DFT results

Task: estimate the r²SCAN+rVV10 result for the etch step (*Si)2(*SiCl)SiCl + H2O(g) → (*Si)2(*SiCl)Si(OH) + HCl(g) (H2O replacing Cl) on Si(100)-(2×1):Cl with one Cl per dimer atom (1.18 nm² cell) (remark: so low a frequency is only rough).
Answer: transition-state imaginary frequency ν‡ (lower limit) 104 cm^-1

Q: What does RPBE on rescaled r²SCAN geometries give for Hᵢ in Al₃Sc (scandium trialuminide) (Pm-3m, No. 221) (under 1 bar of H2, if no compound forms) (remark: not checked against measurements)?
A: The log₁₀ solubility of H (H/host atomic ratio) at 100 °C is -13.8, the log₁₀ solubility of H (H/host atomic ratio) at 400 °C is -8.9 and the log₁₀ solubility of H (H/host atomic ratio) at 800 °C is -6.6.